- Cs3SO4F [P-43m]: HSE06 formation energy -2.08 eV per atom
- Ru4Ni2Al5Ga [I4/mmm]: PET-OMat-S (machine-learned potential) average volume per atom 13.2 A^3/atom
- RbTaF6 [Fm-3m]: PBEsol+D3(BJ)-ATM average ε∞ 1.730, polarization-averaged long-wavelength refractive index 1.315, optical birefringence (extraordinary minus ordinary) 0.000
- Pb2ZnS3 [Cmcm]: LDA average volume per atom 21.9 A^3/atom
- BiNbO4 [C2/c]: MACE-MPA-0 (machine-learned potential) wavenumber of the lowest-lying optical phonon at the Brillouin zone centre (negative if imaginary) 70.38 1/cm
- In2Al3P4Sb [R3m], +1% biaxial strain in the (11-20) plane: r2SCAN+D3(BJ) calculated Eg 0.82 eV
- ordered Rb0.5Cs2.5P [P3m1]: PBEsol C33 30.62 GPa, C44 3.46 GPa, Poisson's ratio (Voigt–Reuss–Hill average) 0.396
- Ga2Al2PAs3 [Fmm2], +1.5% biaxial strain in the (001) plane, other dimensions held: PBEsol (remark: doubtful) average ε∞ 11.25, polarization-averaged long-wavelength refractive index 3.354
- MgMoPt6 [P4/mmm]: optB86b-vdW N(E) within ~0.2 eV of EF 0.690 states/eV per atom
- WRu3Ga2 [P4/mmm]: PET-MAD-S 1.6 (machine-learned potential) Γ-point frequency of the computational cell's topmost phonon branch 256.7 1/cm
- Sn3GeO8 [R-3]: SCAN E_mix (ref. SnO2 and GeO2, both Pa-3) 3.534 meV/atom
- Al4GeHfO10 [Amm2]: PET-MAD-S 1.6 (machine-learned potential) average volume per atom 10.5 A^3/atom
- CoB [Pnma], -1.5% biaxial strain in the (010) plane: MACE-MPA-0 (machine-learned potential) (remark: without LO-TO splitting) maximum zone-center phonon frequency (no LO-TO splitting) 657 1/cm
- Cd2HgCu2S5 [R3m]: r2SCAN N(E) within ~0.2 eV of EF 0.524 states/eV per atom
- C15 TaV2, -3% uniaxial strain along [110]: PBEsol wavenumber of the lowest-lying optical phonon at the Brillouin zone centre (negative if imaginary) 155.7 1/cm
- TiW5Sb2 [P-4m2]: MACE-MPA-0 (machine-learned potential) average volume per atom 16.9 A^3/atom